Computed values

N2O* → NO* + N* on Cp-precovered Ru(0001) (1.9 Cp/nm²), 1.59 nm² cell by RPBE//rev-vdW-DF2 (remark: not checked against measurements) → ΔrE for separately adsorbed species -2.03 eV
TiN(111), with a full layer of NH in the places of the next N, reaction N-H* + SiH2(NEt2)2 → N-SiH2(NEt2)* + HNEt2 (first ligand exchange), 0.93 nm² cell by RPBE//r2SCAN+rVV10 (remark: not checked against measurements; the by-product is still bonded) → energy change from separated reactants to products still adsorbed on the surface 1.97 eV, product desorption energy -0.96 eV
a-Al2SiO5, reaction Si-O + HCl → Si-Cl + H-O of one molecule with one Si-O bond, at one 1.63 Å bond picked as typical, with the attacked Si bonded to 4 O, and the leaving O to 2 Si at an angle of 137° to the bond by r2SCAN on r2SCAN+rVV10 geometries (remark: the same calculation in r2SCAN+rVV10 missed its lab check on reaction energies; a learned potential made the glass; other bonds change too; the search is unsure in glasses with a metal; includes a lasting rearrangement of the glass) → energy change on reaction, starting from the free gas and the gas-free glass (negative when favoured) 1.63 eV
cleavage of SiH3Cl* into SiH2Cl* and H* on the (100) face of Co/Si-terminated CoSi predosed with 1.3 iPr-amd per square nanometre, 1.56 nm² cell, iPr-amd: N,N'-diisopropylacetamidinate by RPBE//rev-vdW-DF2 (remark: not checked against measurements; it may split as it lands) → ΔrE for separately adsorbed species -0.31 eV
hydrogen transfer from adsorbed SiH2N(C(CH3)(NCH3))(CH3) to the Co/Si-terminated CoSi2(110) surface leaving adsorbed SiHN(C(CH3)(NCH3))(CH3) by optB88-vdW//rev-vdW-DF2 (remark: not checked against measurements) → ΔrE for separately adsorbed species 0.07 eV
a-La2Si2O7, reaction La-O + NH3 → La-NH2 + H-O of one molecule with one La-O bond, at one 2.68 Å bond picked as typical, with the attacked La bonded to 7 O, and the leaving O to 1 Si and 3 La at angles of 88°, 102° and 105° to the bond by rev-vdW-DF2 on r2SCAN+rVV10 geometries (remark: the same calculation in r2SCAN+rVV10 missed its lab check on reaction energies; a learned potential made the glass; other bonds change too; the search is unsure in glasses with a metal; includes a lasting rearrangement of the glass) → energy change on reaction, starting from the free gas and the gas-free glass (negative when favoured) 1.42 eV
reaction Rh(EtCp)(cod)* + O* → Rh(cyclo[CCH2CH2CHCHCH2CH2CH])(EtCp)* + OH* on Rh(100), cod: 1,5-cyclooctadiene by r2SCAN+rVV10//rev-vdW-DF2 (remark: this method puts whole depositions too far uphill; an adsorbed state has a lower form, perhaps behind a barrier; an adsorbate's ring lies on the surface, and has nearly left its metal) → ΔrE for separately adsorbed species -2.49 eV
bare TiO2 anatase (001), etch step (*Cl)2(*O)TiCl2 → the surface without it + TiCl4(g) (TiCl4 leaving; once the site has reacted with 4 HCl), 1.28 nm² cell by ωB97M-V//r2SCAN+rVV10 (remark: not checked against measurements; other bonds change too; the surface is metastable, as it has a lower form) → E_rxn to the isolated products 2.13 eV, E_des of the gaseous product 1.02 eV